{"formula": "silver copper aluminum selenide AgCuAl2Se4", "sg": "Amm2", "xc": "r2SCAN", "electron effective mass [m_e]": 0.16}